* HgTi(AsO₄)₂ in C2/m, no. 12: r²SCAN+rVV10 DOS effective mass of electrons mde 3.43 m₀, minimum directional electron effective mass 0.94 m₀, electron effective mass in the heaviest direction 41.64 m₀, energy separation to the next conduction band at the CBM 0.54 eV, m*_DOS,h 2.72 m₀, smallest principal effective mass of holes 1.76 m₀